Crystal  Case  Functional  Remark  Result
hexagonal La<sub>2</sub>O<sub>3</sub>  F–Zr defect pair (FO–ZrLa), most stable configuration of each charge state  DFT-r2SCAN  not checked against measurements  trace of the relaxation volume tensor for q = +1, E<sub>F</sub> at the VBM -2.3 Å³; relaxation volume in charge state +1 with the Fermi level at the conduction band minimum -2.0 Å³
fcc Ni  Nb–vacancy pair (NbNi–VNi), lowest-energy state along the hop path  DFT-PBEsol  the same calculation in RPBE missed its lab check  trace of the relaxation volume tensor 1.8 Å³